DFT results

DFT (LDA) gives Sb2O2S [P2_1/m] a direction-averaged hole mass m_h (harmonic mean) of 1.972 m_0. DFT (PBEsol) predicts that CdZn3Se3Te [Pmm2] has a direction-averaged hole mass m_h (harmonic mean) of 0.185 m_0, a G_H of 23.30 GPa, a Young's modulus (Voigt–Reuss–Hill average) of 61.57 GPa, a Poisson's ratio from the Hill-averaged bulk and shear moduli of 0.321 and a polycrystalline longitudinal sound velocity of 3.986 km/s. HISS predicts that Cs2ZnSn [Cmcm] has a direction-averaged hole mass m_h (harmonic mean) of 0.881 m_0, a G_H of 4.65 GPa, a Young's modulus (Voigt–Reuss–Hill average) of 12.32 GPa, a maximum zone-centre phonon frequency ω_max of the modelled cell of 234.9 cm^-1, a Poisson's ratio from the Hill-averaged bulk and shear moduli of 0.325 and a polycrystalline longitudinal sound velocity of 2.070 km/s. DFT (PBEsol) gives Ca4PAsO [I4mm] (remark: doubtful: two programs disagree under PBEsol) a direction-averaged hole mass m_h (harmonic mean) of 0.372 m_0. LDA+U predicts that VSbO5 [C2/c] (remark: doubtful) has a direction-averaged hole mass m_h (harmonic mean) of 4.781 m_0. DFT (r2SCAN) predicts that CsTiO6Br [P312] (remark: doubtful) has a direction-averaged hole mass m_h (harmonic mean) of 3.279 m_0. rSCAN gives TiAuAl [F-43m] a direction-averaged hole mass m_h (harmonic mean) of 1.669 m_0. DFT (LDA) gives SrAl2O4 [Fd-3m] a direction-averaged hole mass m_h (harmonic mean) of 1.970 m_0.